DFT results

Task: estimate the TPSSh result for C$_8$H$_6$Se$_2$ (space group P2$_1$/c).
Answer: calculated VBM–CBM gap 3.0 eV

Task: estimate the GGA-PBEsol result for BaCuZnGe$_2$ (space group I$\bar{4}$m2).
Answer: formation enthalpy -0.4 eV per atom